Simulation summary

Crystal, Space group, System, Method, Remark, Result
orthorhombic titanium monosilicide, "Pnma, No. 62", "interstitial Cr diffusion, lattice constants b < c < a", r2SCAN, not checked against measurements, migration barrier (along [010]) 0.85 eV; migration barrier (in all three dimensions) 1.28 eV; solution energy at the highest saddle (against bulk Cr) 5.15 eV
"aqueous oxidation of the Ge-Si bond in Ge(OH)3-SiH3, a cluster model of SiGe, by peracetic acid with HF", -, "nonconcerted oxidation, 3 additional explicit H₂O, 1 M preformed etchant complex", LC-ωPBE-D3(BJ)/SMD//B3LYP-D4, this method missed its lab check; the change with temperature is unreliable; ωB97M-V's barriers for Ge and SiGe are far above those from measured etch rates, "log10 of the Eyring rate per bond in s⁻¹ (80 °C, 1 mol/L of preassociated etchant) 0.2"
H3PO4-induced splitting of SiF3-OSi(OH)3 (SiO2 model cluster) at its Si–O bond under aqueous conditions, -, "1 M etchant, 4 more waters treated explicitly, associative channel", ωB97M-V/SMD//B3LYP-D4, this method missed its lab check, "Gibbs energy of the reactant complex relative to the separated reactants (25 °C) 13.0 kJ/mol; Gibbs energy of the first transition state relative to the separated reactants (Si-O forms, 25 °C) 21.6 kJ/mol; Gibbs energy of the first intermediate relative to the separated reactants (adduct, 25 °C) 5.0 kJ/mol; Gibbs energy of the second transition state relative to the separated reactants (Si-O forms, 25 °C) 28.9 kJ/mol; Gibbs energy of the second intermediate relative to the separated reactants (adduct, 25 °C) 15.0 kJ/mol; Gibbs energy of the third transition state relative to the separated reactants (H transfer, 25 °C) 25.0 kJ/mol"
scission by aqueous HF2⁻ of the Mo–N bond in a MoO2(OH)-NHMoO2OH cluster modeling the oxidized surface of molybdenum nitride, -, "pathway other than the lowest located, new ligand first coordinates at the metal center, 3 additional waters treated explicitly, 1 molar etchant", ωB97M-V/C-PCM//B3LYP-D4, "this method missed its lab check; the metal has fewer neighbors than in many solids, so may react far more easily than its film; the metal may hold too few waters; ωB97M-V's barriers on metals are below measured ones; forms with a further bridge, which can be much lower, were left out", Gibbs energy barrier at 25 °C (largest rise from the reactants or any minimum reached first) 40.7 kJ/mol